Relaxed structures from a DFT study of these cases:
- a regular Si-Si bond with added N near the interface of Si4O5N2 on Si(001)
- a regular Si-Si bond near the interface of Si4O5N2 on Si(001)

They can include metastable forms and reference structures, such as a clean host or a free molecule. Learned potentials proposed many of the starting structures, and made any amorphous part.

A periodic cell (H6N23O54Si154, net moment 1 μB), relaxed in r2SCAN:
237
Lattice="11.5491 0 0 0 11.5491 0 -0.5436 -0.5228 28.8671" pbc="T T T"
O 3.227 0.121 0.094
O 7.636 3.573 0.098
Si 4.874 0.045 0.217
O 10.945 7.277 0.196
O 0.387 11.484 0.192
N 5.531 1.821 0.511
Si 10.301 11.437 0.455
Si 9.198 3.763 0.602
Si 4.65 7.685 0.688
Si 1.917 3.671 0.761
O 5.227 6.165 0.755
Si 9.503 7.497 1.032
Si 2.332 7.683 1.021
Si 1.836 11.521 1.003
Si 4.531 3.168 1.254
O 5.629 8.54 1.65
Si 9.698 1.807 1.853
Si 9.606 9.642 1.957
Si 5.431 5.219 2.089
Si 1.752 5.664 2.075
Si 5.571 10.189 2.095
Si 9.367 5.53 2.196
Si 1.817 1.9 2.289
Si 1.874 9.588 2.281
Si 5.872 1.185 2.42
Si 7.625 9.793 3.303
Si 7.831 1.883 3.403
Si 11.371 5.643 3.447
Si 7.397 5.651 3.421
Si 11.398 1.89 3.508
Si 3.829 1.993 3.452
Si 3.631 5.701 3.531
Si 11.414 9.563 3.478
Si 3.769 9.809 3.597
Si 7.512 7.727 4.633
Si 11.408 -0.058 4.837
Si 7.681 0.002 4.841
Si 7.587 3.781 4.825
Si 11.377 7.606 4.79
Si 3.751 7.731 4.777
Si 3.72 3.826 4.913
Si 11.408 3.789 4.885
Si 3.716 0.108 4.955
Si 9.42 7.636 6.104
Si 1.79 7.652 6.127
Si 5.668 7.663 6.132
Si 9.534 -0.055 6.247
Si 1.762 -0.008 6.224
Si 5.705 -0.024 6.18
Si 1.783 3.765 6.245
Si 5.67 3.756 6.218
Si 9.482 3.803 6.234
Si 1.796 5.738 7.543
Si 5.673 5.728 7.521
Si 9.473 9.534 7.536
Si 1.762 9.57 7.506
Si 5.648 9.575 7.517
Si 5.657 1.841 7.585
Si 1.757 1.86 7.615
Si 9.493 1.864 7.597
Si 9.468 5.749 7.551
Si 3.712 1.818 8.918
Si 7.56 1.826 8.946
Si -0.14 5.73 8.915
Si 3.733 5.71 8.901
Si 7.558 5.714 8.931
Si -0.141 9.553 8.893
Si 3.688 9.559 8.855
Si 7.552 9.557 8.906
Si -0.145 1.845 8.971
Si 3.711 3.746 10.249
Si 3.692 7.662 10.249
Si -0.146 -0.104 10.314
Si 3.684 -0.11 10.275
Si 7.542 -0.099 10.319
Si -0.142 3.776 10.282
Si 7.541 3.757 10.262
Si 7.547 7.649 10.277
Si -0.128 7.662 10.278
Si 1.797 3.713 11.632
Si 5.619 3.741 11.624
Si 9.46 3.704 11.601
Si 5.605 7.707 11.614
Si 9.487 7.661 11.616
Si 1.79 -0.127 11.686
Si 5.583 -0.114 11.661
Si 9.476 -0.108 11.677
Si 1.784 7.61 11.66
Si 9.494 5.665 12.834
Si 5.552 5.74 12.854
Si 5.576 1.804 13.009
Si 9.457 1.81 13.042
Si 1.776 5.632 12.968
Si 1.762 1.799 13.054
Si 1.825 9.505 13.084
Si 9.463 9.537 13.071
Si 5.628 9.566 13.112
Si 7.532 5.802 14.048
Si -0.205 5.469 14.243
Si 3.71 5.701 14.321
Si -0.176 1.732 14.434
Si 3.688 1.843 14.435
Si 7.492 1.753 14.374
Si -0.139 9.446 14.393
Si 3.727 9.484 14.534
Si 7.567 9.647 14.513
Si 7.333 3.879 15.29
Si -0.127 7.39 15.527
Si 7.529 7.571 15.598
Si -0.194 -0.222 15.81
Si 3.734 -0.076 15.814
Si -0.261 3.632 15.824
Si 3.624 3.827 15.755
Si 3.736 7.496 15.888
Si 7.615 0.003 16.052
Si 9.07 3.861 16.75
Si 5.635 4.444 16.824
Si 9.484 7.098 16.778
Si 1.677 6.882 16.925
Si 1.742 0.183 17.02
Si 5.779 6.801 16.952
H 1.725 1.681 17.053
Si 1.701 4.378 17.059
Si 5.571 -0.043 17.313
N 9.297 5.435 17.399
Si 9.658 -0.055 17.481
O 8.312 2.767 17.797
O 1.327 7.81 18.242
O 5.351 10.101 18.205
N 5.643 1.331 18.442
O 6.055 3.935 18.37
N 9.746 7.631 18.429
O 10.23 1.098 18.534
O 1.962 3.707 18.546
O 6.277 6.968 18.512
O 9.409 10.229 18.478
Si 6.913 2.572 18.626
Si 9.694 5.997 18.941
Si 1.832 -0.071 19.353
Si 9.345 8.925 19.441
O 11.122 5.434 19.463
O 3.382 8.646 19.532
Si 4.401 9.915 19.537
N 3.547 -0.121 19.615
Si 1.776 8.35 19.689
Si 4.529 1.303 19.801
N 1.032 1.468 19.946
Si 7.125 7.011 19.894
Si 10.858 1.299 20.034
Si 1.903 3.023 20.02
N 1.163 9.972 20.043
O 7.426 2.215 20.114
N 8.47 5.864 20.105
N 7.774 8.614 20.063
N 3.462 2.508 20.563
O 1.322 7.087 20.699
Si 0.423 5.673 20.832
O 10.345 9.008 20.77
O 5.356 9.653 20.811
O 10.586 -0.027 20.91
O 10.144 2.471 20.903
H 6.123 6.759 20.933
O 7.512 11.154 20.929
O 1.31 4.271 20.975
Si 6.947 9.65 21.13
Si -0.122 10.172 21.172
Si 7.028 1.122 21.274
N 5.343 1.159 21.368
Si 8.99 5.555 21.707
N 10.714 5.782 22.043
H 2.886 0.491 22.079
Si 3.833 1.609 22.069
O 8.597 4.075 22.218
Si 9.251 2.606 22.275
O 7.993 1.591 22.484
O 8.077 6.588 22.541
O 7.138 9.093 22.655
O 0.529 10.337 22.655
Si 7.141 7.618 23.331
O 5.599 7.072 23.419
O 3.802 2.088 23.636
O 10.192 2.374 23.566
H 1.194 4.587 23.743
Si 10.879 6.008 23.75
O 10.728 7.585 24.129
Si 1.002 10.798 24.16
N 0.767 5.284 24.338
O 2.499 -0.13 24.377
O 3.201 7.766 24.359
O 9.561 5.375 24.49
H 7.024 4.149 24.587
O 0.044 0.449 24.662
Si 4.691 7.23 24.755
Si 3.55 1.013 24.877
Si 10.476 1.575 24.942
N 7.774 7.571 24.924
N 0.875 9.334 25.04
O 4.979 0.296 25.167
Si 10.896 8.65 25.34
N 7.105 4.727 25.413
Si 8.335 5.939 25.398
O 9.794 9.822 25.42
Si 2.153 8.304 25.499
O 9.176 0.826 25.551
O 4.638 5.815 25.6
N 5.339 8.495 25.728
N 7.271 10.423 25.886
O 10.988 2.664 26.018
Si 1.256 5.387 25.988
Si 7.013 8.707 25.979
O 3.075 1.816 26.212
O 1.72 6.918 26.225
Si 8.879 10.92 26.197
Si 5.942 -0.161 26.399
O 2.399 4.31 26.397
Si 5.749 4.934 26.452
O 2.897 9.245 26.568
O 10.898 7.888 26.762
N -0.11 5.157 27.027
N 8.856 6.168 26.993
O 6.547 1.168 27.13
Si 3.306 3.176 27.123
Si 4.408 9.022 27.053
N 5.034 3.478 27.163
Si 10.889 3.554 27.36
Si 10.449 6.493 27.46
O 7.343 8.332 27.532
O 6.343 5.868 27.642
N 4.998 10.549 27.583
O 9.148 10.956 27.806
O 9.424 3.505 28.047
Si 7.626 6.792 28.019
Si 5.954 2.295 28.122
O 4.346 7.812 28.1
O 0.28 2.854 28.466
H 1.275 7.334 28.517
N 2.898 3.033 28.8

A periodic cell (H6N23O54Si154, net moment 1 μB), relaxed in r2SCAN:
237
Lattice="11.5491 0 0 0 11.5491 0 -0.5436 -0.5228 28.8671" pbc="T T T"
O 10.89 7.282 0.159
O 3.197 11.299 0.167
O 0.352 11.395 0.323
Si 4.833 11.432 0.421
Si 10.258 11.423 0.519
Si 5.118 3.108 0.643
Si 9.256 3.843 0.551
Si 2.176 3.587 0.658
O 5.268 6.04 0.743
Si 4.665 7.561 0.684
Si 9.44 7.452 0.993
Si 2.343 7.574 1.04
N 5.196 1.429 1.069
Si 1.824 11.355 1.09
O 5.633 8.351 1.713
Si 9.584 1.809 1.837
Si 1.787 5.53 2.045
Si 9.533 9.579 1.975
Si 5.439 5.062 2.086
Si 1.917 1.828 2.246
Si 9.351 5.513 2.217
Si 5.527 9.937 2.272
Si 1.823 9.431 2.364
Si 5.609 1.219 2.744
Si 11.408 1.865 3.419
Si 7.376 5.549 3.442
Si 11.381 5.561 3.429
Si 7.602 9.682 3.411
Si 7.746 1.755 3.459
Si 3.629 5.529 3.541
Si 11.342 9.456 3.508
Si 3.698 9.602 3.719
Si 3.648 1.792 3.829
Si 7.478 7.605 4.692
Si 11.348 7.503 4.814
Si 11.376 11.444 4.796
Si 7.544 3.682 4.858
Si 11.385 3.712 4.877
Si 3.708 7.535 4.854
Si 7.651 11.454 4.92
Si 3.665 3.751 5.056
Si 3.622 11.426 5.125
Si 9.398 7.53 6.138
Si 9.459 3.717 6.242
Si 1.738 7.538 6.182
Si 5.636 7.56 6.192
Si 1.706 3.714 6.319
Si 5.652 3.687 6.287
Si 1.647 11.42 6.307
Si 5.669 11.427 6.257
Si 9.532 11.423 6.269
Si 5.627 1.764 7.634
Si 9.476 1.791 7.621
Si 1.73 5.666 7.625
Si 5.65 5.651 7.592
Si 9.437 5.655 7.585
Si 1.698 9.457 7.567
Si 5.62 9.478 7.575
Si 9.462 9.453 7.551
Si 1.712 1.78 7.651
Si 3.674 1.756 8.949
Si 3.694 5.647 8.946
Si 3.647 9.493 8.89
Si 7.542 9.488 8.933
Si 7.543 1.761 8.974
Si 11.37 1.781 9.012
Si 7.54 5.645 8.979
Si 11.355 5.663 8.982
Si 11.362 9.465 8.95
Si -0.175 -0.168 10.344
Si 3.654 -0.169 10.303
Si 7.524 -0.161 10.343
Si -0.173 3.709 10.327
Si 3.681 3.684 10.281
Si 7.521 3.689 10.296
Si -0.173 7.594 10.338
Si 3.658 7.605 10.285
Si 7.534 7.591 10.313
Si 5.595 3.691 11.646
Si 9.433 3.652 11.64
Si 5.582 7.668 11.635
Si 1.764 -0.172 11.711
Si 5.561 -0.159 11.678
Si 9.452 -0.155 11.707
Si 1.772 3.666 11.662
Si 1.754 7.566 11.695
Si 9.455 7.615 11.67
Si 9.472 5.617 12.867
Si 5.531 5.7 12.865
Si 5.557 1.762 13.03
Si 1.756 5.589 12.99
Si 1.743 1.759 13.077
Si 9.437 1.765 13.072
Si 1.803 9.469 13.109
Si 5.61 9.531 13.132
Si 9.441 9.503 13.106
Si 7.506 5.777 14.061
Si -0.22 5.44 14.265
Si 3.692 5.675 14.33
Si 7.472 1.727 14.394
Si -0.156 9.427 14.419
Si -0.19 1.712 14.454
Si 3.67 1.815 14.452
Si 7.547 9.633 14.537
Si 3.71 9.465 14.55
Si 7.312 3.859 15.299
Si -0.135 7.368 15.537
Si 7.513 7.554 15.603
Si -0.193 -0.231 15.825
Si 3.729 -0.095 15.834
Si -0.275 3.614 15.846
Si 3.603 3.808 15.764
Si 3.723 7.478 15.889
Si 7.612 -0.009 16.072
Si 9.055 3.859 16.754
Si 5.611 4.446 16.816
Si 9.474 7.088 16.776
Si 1.671 6.881 16.936
Si 1.738 0.182 17.036
Si 5.763 6.8 16.956
H 1.723 1.68 17.051
Si 1.688 4.375 17.07
Si 5.573 -0.039 17.323
N 9.275 5.431 17.407
Si 9.668 -0.036 17.486
O 8.294 2.765 17.793
O 1.353 7.846 18.235
O 5.355 10.111 18.221
N 5.643 1.348 18.438
O 6.032 3.959 18.364
N 9.76 7.633 18.416
O 10.226 1.123 18.541
O 6.257 6.977 18.514
O 9.458 10.235 18.467
Si 6.893 2.604 18.62
O 1.961 3.712 18.555
Si 9.687 6.004 18.943
Si 1.83 -0.054 19.367
Si 9.368 8.933 19.422
O 11.12 5.438 19.451
N 3.548 -0.105 19.618
O 3.4 8.666 19.568
Si 4.414 9.937 19.56
Si 1.791 8.373 19.692
Si 4.527 1.321 19.794
Si 7.118 7.056 19.887
Si 10.851 1.321 20.045
N 1.028 1.485 19.961
Si 1.903 3.038 20.031
N 7.78 8.66 20.012
O 7.395 2.32 20.123
N 8.463 5.912 20.111
N 1.168 9.989 20.054
N 3.468 2.527 20.562
O 1.339 7.099 20.682
O 7.539 -0.301 20.802
Si 0.426 5.698 20.813
O 10.352 9.018 20.763
O 5.395 9.701 20.823
O 10.581 -0.011 20.91
O 10.133 2.499 20.907
H 6.128 6.825 20.937
O 1.304 4.291 20.977
Si 7.001 9.743 21.068
Si 7.031 1.183 21.243
Si -0.125 10.188 21.175
N 5.35 1.163 21.35
Si 8.991 5.635 21.716
N 10.721 5.869 22.012
H 2.884 0.523 22.076
Si 3.854 1.621 22.063
O 8.599 4.15 22.222
Si 9.233 2.669 22.271
O 7.982 1.642 22.467
O 8.086 6.694 22.54
O 7.314 9.276 22.601
O 0.517 10.363 22.662
O 5.631 7.427 23.325
Si 7.219 7.816 23.3
O 3.892 2.078 23.627
O 10.153 2.455 23.575
H 1.159 4.666 23.727
Si 10.927 6.163 23.698
O 10.771 7.743 24.068
Si 0.984 10.883 24.149
O 2.491 -0.072 24.342
H 7.063 4.394 24.3
N 0.822 5.449 24.273
O 3.2 8.08 24.283
O 9.623 5.527 24.444
O 0.032 0.547 24.613
Si 4.684 7.512 24.634
Si 3.56 1.036 24.873
Si 10.474 1.666 24.945
N 7.824 7.745 24.901
N 7.094 4.958 25.138
N 0.856 9.476 25.106
O 4.916 0.269 25.308
O 4.574 6.03 25.322
Si 8.368 6.087 25.303
Si 10.887 8.75 25.344
Si 2.171 8.479 25.496
O 9.779 9.916 25.451
O 9.2 0.925 25.617
N 5.361 8.607 25.772
Si 1.303 5.534 25.925
O 11.017 2.771 25.981
Si 7.038 8.825 26.005
N 7.262 10.543 25.982
O 3.033 1.917 26.125
Si 5.709 5.16 26.117
O 1.772 7.057 26.165
Si 8.88 11.015 26.25
O 2.431 4.442 26.307
Si 5.909 -0.088 26.557
O 2.936 9.339 26.61
N 5.068 3.687 26.715
O 10.87 7.909 26.721
Si 3.376 3.297 26.944
N 8.848 6.162 26.93
N -0.02 5.245 27.001
Si 4.428 9.059 27.126
O 6.472 1.302 27.187
Si -0.433 3.61 27.352
O 6.269 6.025 27.388
Si 10.438 6.507 27.422
O 7.412 8.381 27.53
Si 6.053 2.748 27.826
N 5.037 10.543 27.762
Si 7.596 6.796 27.93
O 9.175 11.012 27.852
O 4.337 7.82 28.152
O 0.631 2.822 28.268
O 9.806 3.602 28.264
O 7.367 3.425 28.484
H 1.277 7.248 28.542
N 3.133 3.054 28.658

A periodic cell (H6N23O54Si154, charge +1), relaxed in r2SCAN:
237
Lattice="11.5491 0 0 0 11.5491 0 -0.5436 -0.5228 28.8671" pbc="T T T"
O 10.891 7.274 0.155
O 3.243 11.271 0.227
O 0.374 11.391 0.324
Si 9.251 3.839 0.529
Si 4.881 11.359 0.474
Si 10.277 11.416 0.505
Si 5.067 3.017 0.558
Si 2.132 3.579 0.667
O 5.242 5.927 0.735
Si 4.655 7.466 0.656
Si 2.337 7.546 1.024
Si 9.442 7.45 0.985
N 5.238 1.373 1.099
Si 1.84 11.334 1.103
O 5.644 8.197 1.72
Si 9.598 1.815 1.815
Si 9.546 9.578 1.961
Si 5.456 5.054 2.138
Si 1.78 5.52 2.052
Si 1.891 1.822 2.242
Si 9.374 5.508 2.2
Si 5.541 9.771 2.241
Si 1.825 9.404 2.356
Si 5.601 1.856 2.71
Si 11.395 1.87 3.425
Si 7.415 5.548 3.449
Si 11.383 5.563 3.437
Si 7.609 9.68 3.391
Si 7.78 1.803 3.467
Si 11.346 9.45 3.504
Si 3.615 5.519 3.554
Si 3.707 9.575 3.701
Si 3.6 1.858 3.839
Si 7.484 7.612 4.695
Si 11.35 7.505 4.817
Si 11.379 11.445 4.782
Si 7.612 -0.085 4.89
Si 7.561 3.709 4.899
Si 11.382 3.718 4.885
Si 3.715 7.529 4.867
Si 3.639 3.781 5.109
Si 3.674 11.433 5.073
Si 9.403 7.539 6.141
Si 9.517 -0.107 6.235
Si 1.738 7.544 6.185
Si 5.644 7.561 6.196
Si 1.678 -0.104 6.26
Si 5.673 -0.112 6.267
Si 5.649 3.698 6.304
Si 9.473 3.734 6.269
Si 1.68 3.735 6.353
Si 1.717 9.483 7.543
Si 9.453 9.475 7.535
Si 1.719 1.782 7.647
Si 5.628 1.773 7.644
Si 9.474 1.792 7.619
Si 1.724 5.688 7.646
Si 5.652 5.662 7.607
Si 9.439 5.675 7.6
Si 5.624 9.482 7.577
Si 3.65 9.504 8.889
Si 7.545 9.497 8.933
Si 11.368 9.491 8.925
Si 3.675 1.762 8.954
Si 7.546 1.766 8.979
Si 11.373 1.779 9.007
Si 3.693 5.658 8.956
Si 7.542 5.654 8.991
Si 11.352 5.681 8.997
Si -0.173 -0.161 10.344
Si 3.657 -0.163 10.306
Si 7.525 -0.154 10.346
Si -0.171 3.712 10.322
Si 3.682 3.692 10.285
Si 7.524 3.695 10.301
Si -0.172 7.623 10.33
Si 3.659 7.618 10.288
Si 7.535 7.603 10.317
Si 5.597 3.697 11.648
Si 9.438 3.656 11.639
Si 5.582 7.679 11.637
Si 1.765 -0.165 11.713
Si 5.562 -0.152 11.681
Si 9.455 -0.149 11.708
Si 1.771 3.672 11.661
Si 1.752 7.581 11.693
Si 9.459 7.631 11.668
Si 9.478 5.627 12.86
Si 5.532 5.708 12.864
Si 5.559 1.768 13.031
Si 1.754 5.599 12.985
Si 1.744 1.765 13.077
Si 9.44 1.771 13.072
Si 1.805 9.478 13.112
Si 5.611 9.538 13.136
Si 9.442 9.512 13.11
Si 7.51 5.785 14.056
Si -0.218 5.446 14.263
Si 3.691 5.682 14.326
Si 7.475 1.731 14.394
Si -0.155 9.433 14.421
Si -0.188 1.716 14.454
Si 3.671 1.821 14.452
Si 7.548 9.64 14.539
Si 3.711 9.472 14.552
Si 7.316 3.865 15.293
Si -0.134 7.373 15.536
Si 7.515 7.559 15.601
Si -0.192 -0.226 15.826
Si 3.73 -0.089 15.834
Si -0.272 3.619 15.845
Si 3.604 3.815 15.76
Si 3.723 7.482 15.887
Si 7.614 -0.003 16.073
Si 9.056 3.861 16.752
Si 5.614 4.451 16.811
Si 9.474 7.09 16.774
Si 1.672 6.883 16.936
Si 1.74 0.188 17.035
H 1.725 1.686 17.046
Si 5.764 6.804 16.952
Si 1.691 4.379 17.071
Si 5.574 -0.036 17.324
N 9.275 5.433 17.403
Si 9.669 -0.034 17.488
O 8.295 2.765 17.787
O 1.352 7.847 18.233
O 5.356 10.114 18.218
N 5.643 1.351 18.436
O 6.035 3.962 18.357
N 9.758 7.635 18.413
O 10.227 1.121 18.543
O 6.255 6.981 18.511
O 9.455 10.236 18.464
Si 6.895 2.606 18.617
O 1.965 3.714 18.554
Si 9.686 6.006 18.94
Si 1.832 -0.052 19.366
O 11.118 5.438 19.447
Si 9.367 8.934 19.419
N 3.548 -0.103 19.617
O 3.4 8.666 19.564
Si 4.414 9.938 19.557
Si 1.792 8.374 19.69
Si 4.528 1.322 19.792
Si 7.116 7.057 19.883
Si 10.854 1.321 20.046
N 1.031 1.487 19.959
Si 1.905 3.039 20.031
N 7.78 8.659 20.012
N 1.169 9.99 20.05
O 7.396 2.321 20.121
N 8.461 5.913 20.108
N 3.47 2.529 20.566
O 1.337 7.101 20.68
O 7.542 -0.303 20.803
Si 0.427 5.699 20.808
O 10.351 9.018 20.759
O 5.394 9.702 20.821
O 10.589 -0.009 20.919
O 10.133 2.5 20.904
H 6.127 6.825 20.936
O 1.304 4.293 20.975
Si 7 9.743 21.065
Si 7.032 1.181 21.24
Si -0.123 10.184 21.171
N 5.352 1.16 21.349
Si 8.988 5.632 21.71
N 10.718 5.866 22.008
H 2.881 0.526 22.079
Si 3.858 1.617 22.062
O 8.597 4.149 22.223
Si 9.232 2.667 22.265
O 7.982 1.641 22.466
O 8.084 6.684 22.547
O 7.308 9.271 22.601
O 0.522 10.336 22.661
O 5.628 7.419 23.332
Si 7.216 7.811 23.294
O 3.909 2.059 23.635
O 10.154 2.454 23.569
H 1.169 4.671 23.717
Si 10.924 6.158 23.691
O 10.772 7.737 24.069
Si 0.988 10.866 24.14
O 2.496 -0.093 24.344
H 7.047 4.398 24.3
N 0.819 5.443 24.27
O 3.198 8.08 24.301
O 9.625 5.522 24.45
O 0.035 0.532 24.596
Si 4.683 7.509 24.638
Si 3.56 1.017 24.871
Si 10.485 1.657 24.928
N 7.821 7.739 24.9
N 7.09 4.947 25.148
N 0.86 9.472 25.119
O 4.905 0.25 25.345
O 4.569 6.028 25.335
Si 8.365 6.082 25.297
Si 10.889 8.745 25.339
O 9.779 9.91 25.442
Si 2.169 8.473 25.514
O 9.211 0.925 25.619
N 5.362 8.599 25.782
Si 1.288 5.529 25.919
O 11.056 2.754 25.962
Si 7.042 8.818 26.004
N 7.268 10.536 25.99
O 3.023 1.907 26.12
Si 5.706 5.159 26.122
O 1.764 7.048 26.176
Si 8.889 11.013 26.24
O 2.418 4.44 26.32
Si 5.914 -0.109 26.574
O 2.936 9.316 26.645
N 5.054 3.682 26.724
O 10.863 7.908 26.722
Si 3.358 3.285 26.927
N 8.839 6.158 26.929
N -0.037 5.236 26.995
Si 4.435 9.036 27.14
O 6.484 1.288 27.196
Si -0.464 3.602 27.326
O 6.262 6.007 27.408
Si 10.43 6.504 27.413
O 7.406 8.373 27.535
Si 6.048 2.734 27.803
N 5.059 10.513 27.796
O 9.192 11.007 27.845
Si 7.592 6.79 27.928
O 9.723 3.563 28.166
O 4.354 7.791 28.171
O 0.558 2.831 28.307
H 1.272 7.223 28.527
O 7.3 3.419 28.558
N 3.087 3.014 28.652

A periodic cell (H6N23O54Si154, charge +1), relaxed in r2SCAN:
237
Lattice="11.5491 0 0 0 11.5491 0 -0.5436 -0.5228 28.8671" pbc="T T T"
O 7.829 4.432 0.009
O 10.894 7.253 0.138
O 3.277 11.239 0.34
O 0.38 11.375 0.373
Si 2.339 3.363 0.582
Si 9.269 3.94 0.639
Si 4.916 11.283 0.592
Si 10.282 11.452 0.556
O 5.442 5.649 0.738
Si 4.713 7.29 0.672
N 5.409 1.346 1.02
Si 2.396 7.368 1.048
Si 9.49 7.448 1.033
Si 1.844 11.265 1.164
O 5.731 8.056 1.668
Si 9.57 1.853 1.855
Si 9.583 9.58 1.987
Si 1.95 5.329 2.06
Si 1.941 1.754 2.267
Si 9.526 5.545 2.315
Si 1.874 9.286 2.336
Si 5.596 9.629 2.27
Si 5.603 4.816 2.4
Si 5.634 2.24 2.512
Si 11.424 1.877 3.411
Si 7.654 9.634 3.419
Si 7.732 1.83 3.467
Si 0.001 5.527 3.481
Si 11.404 9.402 3.509
Si 3.713 5.5 3.614
Si 7.548 5.555 3.553
Si 3.749 9.492 3.701
Si 3.728 1.83 3.771
Si 11.445 7.478 4.847
Si 7.564 7.605 4.759
Si 11.438 11.431 4.755
Si 7.635 -0.078 4.855
Si 11.45 3.684 4.918
Si 3.774 7.495 4.917
Si 7.651 3.68 4.956
Si 3.749 11.411 5.009
Si 3.705 3.71 5.114
Si 1.806 7.531 6.229
Si 5.707 7.545 6.233
Si 9.489 7.514 6.17
Si 1.755 11.43 6.217
Si 9.557 11.421 6.194
Si 5.71 3.674 6.321
Si 9.551 3.71 6.311
Si 5.719 11.408 6.252
Si 1.754 3.705 6.368
Si 1.778 9.49 7.541
Si 9.516 9.472 7.528
Si 1.781 1.745 7.64
Si 5.679 1.741 7.64
Si 9.533 1.75 7.618
Si 5.699 5.636 7.624
Si 9.501 5.654 7.627
Si 5.676 9.475 7.587
Si 1.778 5.659 7.661
Si -0.123 9.49 8.918
Si 3.701 9.499 8.893
Si 7.603 9.485 8.928
Si -0.117 1.747 8.999
Si 3.729 1.74 8.954
Si 7.598 1.738 8.971
Si 3.743 5.643 8.969
Si 7.591 5.635 8.999
Si -0.14 5.663 9.012
Si -0.122 -0.177 10.349
Si 3.703 -0.175 10.312
Si 7.574 -0.172 10.346
Si -0.125 3.686 10.314
Si 3.725 3.671 10.283
Si 7.568 3.67 10.294
Si -0.123 7.618 10.321
Si 3.699 7.611 10.287
Si 7.579 7.592 10.313
Si 9.481 3.64 11.628
Si 5.639 3.68 11.641
Si 5.623 7.672 11.629
Si 1.81 -0.176 11.715
Si 5.608 -0.165 11.678
Si 9.501 -0.161 11.704
Si 1.812 3.655 11.655
Si 1.792 7.575 11.69
Si 9.505 7.625 11.657
Si 9.517 5.617 12.84
Si 5.564 5.697 12.847
Si 5.593 1.755 13.025
Si 1.787 5.589 12.969
Si 1.779 1.755 13.073
Si 9.475 1.762 13.063
Si 1.834 9.469 13.111
Si 5.646 9.528 13.13
Si 9.48 9.501 13.101
Si 7.545 5.781 14.029
Si -0.184 5.444 14.247
Si 3.72 5.672 14.31
Si -0.156 1.715 14.442
Si 7.509 1.724 14.38
Si 3.702 1.813 14.445
Si -0.127 9.431 14.421
Si 3.739 9.464 14.538
Si 7.584 9.632 14.524
Si 7.343 3.863 15.263
Si -0.111 7.367 15.527
Si 7.539 7.551 15.578
Si -0.178 -0.218 15.818
Si 3.743 -0.101 15.819
Si -0.244 3.621 15.826
Si 3.627 3.808 15.75
Si 3.739 7.476 15.866
Si 7.641 -0.011 16.053
Si 9.082 3.86 16.719
Si 5.641 4.454 16.779
Si 9.49 7.078 16.754
Si 5.776 6.804 16.918
Si 1.693 6.881 16.926
Si 1.752 0.189 17.022
H 1.754 1.688 17.04
Si 1.709 4.382 17.056
Si 5.595 -0.047 17.286
N 9.278 5.425 17.392
Si 9.682 -0.02 17.481
O 8.318 2.753 17.738
O 1.374 7.845 18.226
O 5.375 10.116 18.204
O 6.067 3.971 18.327
N 5.658 1.364 18.369
N 9.757 7.628 18.393
O 9.478 10.235 18.441
O 1.958 3.726 18.546
O 6.24 6.991 18.484
O 10.222 1.129 18.556
Si 6.917 2.608 18.567
Si 9.669 6.004 18.93
Si 1.827 -0.047 19.35
O 11.096 5.435 19.449
Si 9.365 8.932 19.387
Si 4.421 9.949 19.536
N 3.551 -0.094 19.566
O 3.408 8.675 19.571
Si 4.536 1.334 19.71
Si 1.798 8.377 19.685
Si 7.095 7.076 19.854
N 1.028 1.493 19.958
Si 1.901 3.046 20.019
N 7.774 8.671 19.977
N 1.171 9.994 20.046
Si 10.851 1.329 20.058
O 7.428 2.329 20.068
N 8.433 5.931 20.094
N 3.478 2.527 20.518
O 7.579 -0.289 20.743
O 1.325 7.105 20.674
O 10.341 9.009 20.73
Si 0.407 5.707 20.804
O 5.406 9.729 20.804
O 10.59 -0.01 20.919
O 10.144 2.501 20.943
H 6.105 6.858 20.91
O 1.288 4.298 20.97
Si 7.015 9.771 21.023
N 5.375 1.146 21.246
Si 7.052 1.19 21.176
Si -0.139 10.172 21.15
Si 8.945 5.663 21.699
H 2.898 0.496 22.005
Si 3.891 1.573 21.976
N 10.675 5.907 21.991
O 8.569 4.174 22.212
Si 9.206 2.69 22.278
O 7.959 1.654 22.433
O 8.03 6.713 22.549
O 7.343 9.329 22.568
O 0.461 10.275 22.66
O 5.587 7.565 23.295
Si 7.197 7.886 23.279
O 4.034 1.951 23.548
O 10.074 2.503 23.627
H 0.943 4.574 23.716
Si 10.866 6.205 23.67
O 10.733 7.781 24.075
Si 0.906 10.862 24.116
O 2.409 -0.084 24.24
H 6.945 4.59 24.185
N 0.733 5.425 24.223
O 3.124 8.197 24.288
O 9.558 5.581 24.431
O -0.073 0.516 24.553
Si 4.616 7.634 24.579
Si 3.551 0.943 24.758
N 7.766 7.812 24.906
Si 10.415 1.655 24.956
N 7.003 5.049 25.086
O 4.495 6.136 25.246
N 0.791 9.515 25.167
O 4.761 0.033 25.331
Si 8.311 6.151 25.28
Si 10.817 8.779 25.364
Si 2.083 8.477 25.528
O 9.677 9.917 25.497
O 9.13 0.936 25.65
N 5.292 8.608 25.809
O 3.023 1.971 25.872
Si 1.18 5.499 25.874
O 11.041 2.691 26.024
Si 5.6 5.243 26.012
Si 6.965 8.85 26.048
O 1.661 7.019 26.088
N 7.165 10.584 26.136
O 2.276 4.398 26.293
Si 8.81 11.04 26.308
Si 5.675 -0.193 26.67
O 10.802 7.908 26.724
Si 3.286 3.262 26.808
N 4.865 3.976 26.845
O 2.85 9.175 26.757
N 8.781 6.165 26.917
N -0.125 5.211 26.968
Si 4.362 8.888 27.213
O 5.667 1.268 27.394
Si -0.492 3.573 27.374
Si 10.385 6.493 27.398
O 6.256 5.797 27.52
O 7.268 8.287 27.558
N 4.988 10.319 27.898
O 9.182 11.035 27.895
Si 7.596 6.749 27.99
O 4.347 7.534 28.127
O 9.667 3.485 28.183
N 3.191 2.624 28.42
O 0.595 2.905 28.357
Si 5.73 4.091 28.415
H 1.395 7.012 28.52
Si 4.861 2.005 28.657
